Computed values

Ta₅Sn (Cmmm) was studied in r²SCAN, where its elastic constant (C11) equals 302 GPa, its elastic constant (C12) equals 122 GPa, its elastic constant (C13) equals 149 GPa, its elastic constant (C22) equals 314 GPa, its elastic constant (C23) equals 163 GPa and its elastic constant (C33) equals 260 GPa.
Li2TlMnCl6 (P-1) was studied in r2SCAN+U+rVV10, where its field gradient Vzz (Mn) equals -4.03 ×10²¹ V/m², its field gradient's asymmetry (Mn) equals 0.02, its quadrupole coupling size (Mn) equals 32.2 MHz and its highest NQR line (Mn) equals 9.65 MHz.